Calculated properties

| formula | symmetry | case | method | result |
|---|---|---|---|---|
| ordered Cd0.25Hg0.25Zn0.5Te | Pm | (001)-plane biaxial strain: -1.2% | r2SCANh | calculated minimum direct band gap 1.389 eV |
| CaAu3Ni2 intermetallic | P6/mmm | - | GGA-PBEsol | net magnetization 0.05 Bohr magnetons per atom |